Calculated properties

According to HSE06, RbNiAsBr6 (P312) has a computed E_g (direct) of 3.34 eV.
According to HSE06, BaHfGeO5 (C2/c) has a computed E_g (direct) of 5.37 eV, a computed E_g (with SOC) of 5.35 eV and a computed smallest same-k valence-to-conduction gap with SOC of 5.36 eV.
According to HSE06, NaMgMoF6 (P-31c) has a computed E_g (direct) of 5.08 eV.
At the HSE06 level, CsRb(NH2)2 (Pm) shows a computed E_g (direct) of 3.43 eV and a computed E_g (with SOC) of 3.41 eV.